Simulation summary

compound & case & functional & remark & quadrupole coupling C_Q of ¹⁷O [MHz] & field-gradient asymmetry η \\
\hline
a-InGaZnO4 (cooling rate 3 K/ps) & O atom (neighbours Ga at 1.91 Å (which has 4 O), In at 2.20 Å (4 O), In at 2.22 Å (6 O), In at 2.25 Å (5 O); 2.92 Å from the defect) at an O vacancy holding two H (charge 0; as two H on metals; the missing O was bonded to 3 Ga; nearest metals Ga at 1.6 Å, Ga at 2.1 Å, Ga at 2.8 Å, Ga at 2.9 Å and Zn at 3.3 Å) & HSE06 on r2SCAN geometries & such values missed their lab check; a learned potential made the glass; includes a lasting rearrangement of the glass; the sign means little, as η is near 1 & 2.57 & 0.99 \\